DFT results

With r2SCAN, we obtain for trigonal Li₃Na₃Ni₂O₆Zn (P31m, #157) a density of states within about 0.4 eV of the Fermi level of 0.167 states/eV per atom, a spin polarisation near the Fermi level of -99.98 %, a largest spin moment on one atom of 1.553 μB and an energy of mixing from NaLiZnO2 and NaLiNiO2 in the P3m1 structure of 13.14 meV/atom.

With MACE-MPA-0 (machine-learned potential), we obtain for the (100) face of orthorhombic Mn₂Pt₅Zn (Pbam, #55) (8.1-Å-thick slab) a surface energy of 1.93 J/m².